Computed values

[optB88-vdW//rev-vdW-DF2] CH2C(O)O adsorbed on Ru(10-11) (remark: the same calculation in rev-vdW-DF2 missed its lab check): formation energy (against CH4(g), H2O(g) and H2(g)) = 1.26 eV
[RPBE//rev-vdW-DF2] Al(CH3)3F/Mo(110) adsorption system (remark: the same calculation in rev-vdW-DF2 missed its lab check; some starts fell apart, so it may be short-lived): formation energy (against Al(s), CH4(g), HF(g) and H2(g)) = 0.58 eV